Sr2CoScO6 (C2/m, monoclinic) | r2SCAN+U | Sr 4d contribution to N(E_F) in states per eV per Sr atom: 0.026 | Co 3d contribution to N(E_F) in states per eV per Co atom: 0.18 | Sc 3d contribution to N(E_F) in states per eV per Sc atom: 0.007 | O 2p contribution to N(E_F) in states per eV per O atom: 0.43